Formula  Space group  System  Method  Remark  Result  measured
Ni₃InSn₅  P6/mmm  neutral nitrogen interstitial (Nᵢ), 27 atoms per supercell, pure elements as reference  DFT-r2SCAN  -  formation energy 1.11 eV  -
RbCrVCl₆  -  (11-20)-oriented film, thickness t ≈ 9 Å  SOGGA  -  ionization energy 4.78 eV  -
gray elemental selenium  -  substitutional aluminum (AlSe), 3.7% Al doping  HSE06+D3(BJ)  -  calculated widest gap near the Fermi level 0.495 eV; calculated gap between filled and empty levels 0.000 eV  undoped Se (P3121): band gap 1.8 eV (298 K)
Ca4PtAu  -  (001) film, about 11 Å thick (on the ordered crystal's own axes)  DFT-PBEsol  -  density of states within about 0.2 eV of the Fermi level 0.649 states/eV per atom  -
CoCu3Al6  P3m1  (11-20) surface, 6.1 Å film  DFT-HSE06  -  calculated band gap 0.00 eV  -
Al₂Te₅  C2/m  2D sheet, 1 monolayer  HSE06+D3  -  cleavage energy 0.19 J/m²  -
PtAu₅Cu₆ (001)  Immm  d_slab = 5.9 Å  PET-OMat-S (machine-learned potential)  -  surface energy 1.19 J/m²  -
HfSn₂S₃Se₃  P3m1  antimony replacing sulfur (SbS) (site 2 of 3), 1 in every 12 substituted  r²SCAN+rVV10  doubtful: the moment doesn't fit the electron count, so bands are partly filled on this k-mesh  net spin moment of the cell 0.778 μB; largest spin moment on one atom 0.160 μB  -